Calculations on the band of the rock of CH3 bonded to N (mixed with the antisymmetric N-C stretch of CH3 bonded to N; bend of OH bonded to Si; the 2nd highest in wavenumber of 3 such; 10 modes per cell) at the reacting site after the step O-SiMe3* + Sn(NMe2)4 → O-Sn(NMe2)3* + SiMe3(NMe2) (earlier: SiMe3(NMe2) binds at O-H and loses NMe2 as HNMe2) on hydroxylated α-cristobalite SiO2(101) (single silanols, 4.9 OH/nm²) (1.6 nm² per periodic cell) with r²SCAN+rVV10 (remark: the product may have lower forms) yield a share of the assigned vibration in the band of 70 %.
Calculations on a nearest-neighbor F_{O}–Zr_{Hf} pair in ferroelectric orthorhombic hafnium oxide (charge 0, spin 1/2, on the O site with 3 Hf at a mean 2.10 Å, about C1 symmetry, nucleus: Hf with 7 O at 2.05 to 2.23 Å, 3.38 Å from the atom with the most spin) with PBEsol on HSE06 geometries (remark: the electron may be partly the host's own) yield a Voronoi spin population of the atom of 0.028 electrons.
With r²SCAN+rVV10, we obtain for an O atom (bonded to C and Hf) of intact adsorbed Hf(OtBu)4 on pristine Ru(0001) (surface coverage 0.63 nm⁻²) a bond distance R(O–C) of 1.42 Å, a bond distance R(O–Hf) of 1.94 Å and a z coordinate relative to the highest non-hydrogen atom of the slab without adsorbate of 3.7 Å.